First-principles data

| crystal | space group | theory | formation energy [eV per atom] |
|---|---|---|---|
| C4H10O6Zn | No. 15 | r²SCAN+rVV10 | -0.85 |
| BaNp6F25 | R-3m | r²SCAN+U | -4.03 |
| TlSnVCl6 | P312 | r²SCAN+U+rVV10 | -1.26 |
| C28H29NO5 | No. 1 | r²SCAN+rVV10 | -0.15 |
| CrTiVSe4 | Cm | r²SCAN | -1.08 |
| Ba3Pd8Bi | R3m | r²SCAN | -0.49 |
| Ru3SrBa4O12 | No. 186 | r²SCAN | -2.25 |
| InZnPdIr | No. 47 | r²SCAN | -0.35 |